r2SCAN+rVV10 predicts that AlMe2Cl adsorbed on a free monolayer of MoSe2 (coverage 0.66 per nm², intact) has a shortest bond from adsorbate Al to surface Se of 2.86 Å and a largest change in Al-Cl bond length on adsorption of 0.027 Å.